DFT results

Calculations on SnGeSi2O8 (P1) with DFT-PBE yield an E_mix (ref. SnSiO4 and GeSiO4, both P21) of -1.077 meV per atom.